DFT results

r2SCAN+U+rVV10 predicts that monoclinic CrF4 (space group C2/c, no. 15) has an electron band mass of 40.00 m0.

r²SCAN gives orthorhombic Sr2PO3N (space group Pnma, no. 62) an electron band mass of 0.51 m0.

r2SCAN+rVV10 predicts that monoclinic CaAgBiTe3 (space group P2_1/m, no. 11) has an electron band mass of 0.32 m0.

r2SCAN+rVV10 gives monoclinic Na2In2Te3S (space group C2, no. 5) an electron band mass of 0.25 m0.

r²SCAN gives rhombohedral SrTh(BO3)2 (space group R-3, no. 148) an electron band mass of 0.65 m0.

r2SCAN+rVV10 predicts that trigonal RbGaZrBr6 (space group P-31c, no. 163) has an electron band mass of 13.00 m0.

r2SCAN+rVV10 predicts that monoclinic C13H13NO2 (space group Cc, no. 9) has an electron band mass of 10.00 m0.

r²SCAN predicts that rhombohedral Li4TaNb3O12 (space group R3, no. 146) has an electron band mass of 2.20 m0.

r2SCAN+rVV10 gives rhombohedral Na3Bi3US8 (space group R-3m, no. 166) an electron band mass of 4.90 m0.

r2SCAN+rVV10 predicts that orthorhombic KLaMnTe3 (space group Cmcm, no. 63) has an electron band mass of 3.10 m0.

r2SCAN+U gives triclinic SrV3(BO3)4 (space group P1, no. 1) an electron band mass of 22.00 m0.

r²SCAN predicts that rhombohedral ordered Sr0.8Ca0.2H2 (space group R-3m, no. 166) has an electron band mass of 0.53 m0.

r2SCAN+U predicts that tetragonal LiFe(SeO3)2 (space group I-42d, no. 122) has an electron band mass of 32.00 m0.

r2SCAN+U gives trigonal RbBiCoF6 (space group P3, no. 143) an electron band mass of 7.90 m0.

r2SCAN+rVV10 predicts that triclinic C10H8F5O4Re (space group P-1, no. 2) has an electron band mass of 23.00 m0.

r²SCAN gives Bi3O4F (space group C2) an electron band mass of 0.69 m0.